Simulation summary

1. intermediate 1 for oxidative attack of H₂O₂ on the Cd-Te bond of Cd(OH)(H₂O)₂-TeH (CdTe model cluster) in aqueous solution, 3 further explicit waters, etchant at 1 mol/L, multistep oxidation; at this point: with the bond whole and no new group other than water on the metal after the oxidant has split: ωB97M-V/SMD//B3LYP-D4 WBI of the Cd–Te bond to the leaving group 0.31, IAO charge on the central Cd atom 1.46 e, IAO partial charge of the leaving tellurium atom 0.63 e